Computed values

According to LDA, anatase-phase TiO$_{2}$ in which 1 Y and 1 Sb replace Ti atoms in a cell of 16 formula units (most stable of the configurations tested, unstressed, C2 space group, axes in the ideal anatase setting with a ≤ b) (remark: not checked against measurements; includes local shifts around the defects) has a mean polar displacement of Ti along a of 0.006 Å, a mean polar displacement of Ti along b of 0.006 Å and a mean polar displacement of Ti along c of 0.000 Å.